DFT results

nitrogen substituting for oxygen near the interface of amorphous SiO₂ on amorphous InGaZnO₄, model 2, 6.4 Å into the amorphous InGaZnO4 from interface 1 | HSE (remark: one site in one model; the glass itself may hold the carrier; includes a wider rearrangement of the stack; an unsure charge correction; this method missed its lab check) | thermodynamic charge-state transition energy (+4/-1) measured from the valence band top of amorphous InGaZnO₄ 1.69 eV